Calculated properties

| crystal | space group | functional | result |
|---|---|---|---|
| iridium(IV) selenide (IrSe2) | No. 12 | r2SCAN meta-GGA | ε2 at 3 eV excluding the intraband (Drude) term 18; ε2 at 5 eV excluding the intraband (Drude) term 9.7 |
| Nb2 Ni1 S2 Se4 | No. 12 | r²SCAN+rVV10 | ε2 at 3 eV excluding the intraband (Drude) term 8.8; ε2 at 5 eV excluding the intraband (Drude) term 10 |
| Ba1 Ca1 Ga2 Mg2 | No. 164 | r2SCAN meta-GGA | ε2 at 3 eV excluding the intraband (Drude) term 11; ε2 at 5 eV excluding the intraband (Drude) term 4.2 |
| Ca2 N2 Sn3 Sr5 | No. 65 | r2SCAN meta-GGA | ε2 at 3 eV excluding the intraband (Drude) term 14; ε2 at 5 eV excluding the intraband (Drude) term 5.1 |
| Ca1 Pd4 Sn2 Sr1 | No. 187 | r2SCAN meta-GGA | ε2 at 0.5 eV excluding the intraband (Drude) term 28; ε2 at 0.75 eV excluding the intraband (Drude) term 10; ε2 at 1 eV excluding the intraband (Drude) term 7.3; ε2 at 1.25 eV excluding the intraband (Drude) term 5.3; ε2 at 1.5 eV excluding the intraband (Drude) term 3.8; ε2 at 2 eV excluding the intraband (Drude) term 4.9 |
| BaZr4S8 | R-3m | r²SCAN+rVV10 | ε2 at 0.5 eV excluding the intraband (Drude) term 3.9; ε2 at 0.75 eV excluding the intraband (Drude) term 0.70; ε2 at 1 eV excluding the intraband (Drude) term 0.14; ε2 at 1.25 eV excluding the intraband (Drude) term 0.02; ε2 at 1.5 eV excluding the intraband (Drude) term 0.05; ε2 at 2 eV excluding the intraband (Drude) term 0.12 |
| La2MgAg | P4/mmm | r2SCAN meta-GGA | ε2 at 3 eV excluding the intraband (Drude) term 8.2; ε2 at 5 eV excluding the intraband (Drude) term 4.5 |
| Ag1 Bi1 | No. 11 | r²SCAN+rVV10 | ε2 at 3 eV excluding the intraband (Drude) term 12; ε2 at 5 eV excluding the intraband (Drude) term 4.8 |
| Al3 Pd1 Y4 | No. 123 | r2SCAN meta-GGA | ε2 at 3 eV excluding the intraband (Drude) term 14; ε2 at 5 eV excluding the intraband (Drude) term 6.0 |
| Ga1 O6 Sr2 Ti1 | No. 225 | r2SCAN meta-GGA | ε2 at 3 eV excluding the intraband (Drude) term 0.07; ε2 at 5 eV excluding the intraband (Drude) term 3.0 |
| Ni1 Ti2 Zr1 | No. 63 | r2SCAN meta-GGA | ε2 at 0.5 eV excluding the intraband (Drude) term 40; ε2 at 0.75 eV excluding the intraband (Drude) term 40; ε2 at 1 eV excluding the intraband (Drude) term 41; ε2 at 1.25 eV excluding the intraband (Drude) term 39; ε2 at 1.5 eV excluding the intraband (Drude) term 34; ε2 at 2 eV excluding the intraband (Drude) term 27 |
| Ba2Tb2Co4O11 | P2 | r²SCAN+U | ε2 at 0.5 eV excluding the intraband (Drude) term 5.6; ε2 at 0.75 eV excluding the intraband (Drude) term 3.3; ε2 at 1 eV excluding the intraband (Drude) term 3.9; ε2 at 1.25 eV excluding the intraband (Drude) term 4.6; ε2 at 1.5 eV excluding the intraband (Drude) term 4.8; ε2 at 2 eV excluding the intraband (Drude) term 4.3 |
| Ga2 Y2 Zn1 | No. 127 | r2SCAN meta-GGA | ε2 at 3 eV excluding the intraband (Drude) term 11; ε2 at 5 eV excluding the intraband (Drude) term 8.5 |
| Sc2 Se1 | No. 164 | r2SCAN meta-GGA | ε2 at 3 eV excluding the intraband (Drude) term 8.2; ε2 at 5 eV excluding the intraband (Drude) term 7.1 |
| CuS2 | Pa-3 | r²SCAN+rVV10 | ε2 at 3 eV excluding the intraband (Drude) term 6.5; ε2 at 5 eV excluding the intraband (Drude) term 3.7 |
| Ba1 Ni1 Pd1 Sn2 | No. 119 | r2SCAN meta-GGA | ε2 at 3 eV excluding the intraband (Drude) term 7.3; ε2 at 5 eV excluding the intraband (Drude) term 7.2 |